## Fe₈CoPt₅Ni₂ in C2/m, No. 12, intermediate pair configuration
EAM (force field) results
defect–defect interaction energy (negative if attractive): 0.022 eV

## Hf15Te10Br2 in Cm, far pair
r²SCAN results
remark: doubtful
defect–defect interaction energy (negative if attractive): -0.021 eV

## La₄Pt₂Pd₆Al₇Ni in C2, No. 5, dopants on nearby sites
HISS results
remark: doubtful: it includes the strain energy of another functional's geometry
defect–defect interaction energy (negative if attractive): -0.095 eV

## Ca₄Y₇PbO₁₆ in C2, No. 5, intermediate pair configuration
PBEsol results
defect–defect interaction energy (negative if attractive): -0.561 eV

## Mg₂Ag₂Ga₂Se₅I in Cm, No. 8, intermediate pair configuration
HSE06 results
remark: doubtful: it includes the strain energy of another functional's geometry
defect–defect interaction energy (negative if attractive): -0.658 eV

## TaIr₈Al₂₇ in C2/m, No. 12, intermediate pair configuration
PET-MAD-S 1.6 (machine-learned potential) results
defect–defect interaction energy (negative if attractive): 0.073 eV

## WTiMo2Se7S in P1, close pair
TM results
remark: doubtful: it includes the strain energy of another functional's geometry
defect–defect interaction energy (negative if attractive): 0.022 eV

## Y3Sc2AlPN5 in P1, close pair
PBEsol results
remark: doubtful
defect–defect interaction energy (negative if attractive): -1.047 eV

## HfMo₁₁Ge₄ in Immm, No. 71, dopants on nearby sites
r2SCAN+SOC results
remark: doubtful: it includes the strain energy of another functional's geometry
defect–defect interaction energy (negative if attractive): 0.417 eV

## GaSn₇Si₆Ge₁₀ in P1, No. 1, dopants far apart
GFN1-xTB (tight binding) results
remark: doubtful: it includes the strain energy of another functional's geometry
defect–defect interaction energy (negative if attractive): 0.768 eV

## W₂Ni₅Pt in Fmmm, No. 69, dopants on nearby sites
EAM (force field) results
defect–defect interaction energy (negative if attractive): 0.232 eV

## Ga₉Al₆P₃As₁₀Te₂ in P1, No. 1, dopants on nearby sites
PBEsol+D3(BJ) results
remark: doubtful: it includes the strain energy of another functional's geometry
defect–defect interaction energy (negative if attractive): 0.083 eV